Task: estimate the MACE-MPA-0+D3(BJ) (machine-learned potential) result for LiAsBr4 (space group C2/m).
Answer: G_H 9.83 GPa, Young's modulus (Voigt–Reuss–Hill average) 24.43 GPa and Poisson's ratio (Voigt–Reuss–Hill average) 0.242